Computed values

Crystal & Symmetry & Method & Calculated E$_g$^dir − E$_g$ (DD-RSH-CAM) [eV] \\
\hline
O19 Y2 Zr8 & No. 115 & DD-RSH-CAM with spin-orbit coupling & 0.12 \\
Li5NbO5 & C2/m & DD-RSH-CAM with spin-orbit coupling & 0.18 \\
Ag3PS4 & Pmn21 & DD-RSH-CAM with spin-orbit coupling & 0.00 \\
Sr2TeF2 & I4/mmm & DD-RSH-CAM with spin-orbit coupling & 0.15 \\
As2 Mg2 Zn1 & No. 11 & DD-RSH-CAM with spin-orbit coupling & 0.28 \\
Ba2 Cd1 S3 & No. 62 & DD-RSH-CAM with spin-orbit coupling & 0.00 \\
Ga1 Se2 & No. 14 & DD-RSH-CAM with spin-orbit coupling & 0.00 \\
strontium aluminate (SrAl$_2$O$_4$) & No. 5 & DD-RSH-CAM with spin-orbit coupling & 0.15 \\
O4 Sc1 Y1 & No. 8 & DD-RSH-CAM with spin-orbit coupling & 0.20 \\
As4 Be1 Ge2 Zn1 & No. 82 & DD-RSH-CAM with spin-orbit coupling & 0.31 \\
Mg1 P2 Sn1 & No. 122 & DD-RSH-CAM with spin-orbit coupling & 0.00 \\
Al1 N1 O1 Zn1 & No. 26 & DD-RSH-CAM with spin-orbit coupling & 0.47 \\
Cl6 Mg1 & No. 2 & DD-RSH-CAM & 0.17 \\